Simulation summary

* ordered Sb<sub>2</sub>S<sub>1.5</sub>Te<sub>1.5</sub> (No. 8), ultrathin sheet, N = 2 layers: PBE+D3(BJ) (remark: doubtful) VBM depth below vacuum 5.62 eV
* hexagonal La<sub>2</sub>O<sub>3</sub> (0001) surface (No. 164), 18.6 Å slab: GGA-PBEsol computed direct gap E<sub>g</sub>,dir 3.925 eV; vs expt.: La2O3 (C-form, Ia-3): optical gap = 5.6 eV (film, onset of strong absorption, UV absorption edge)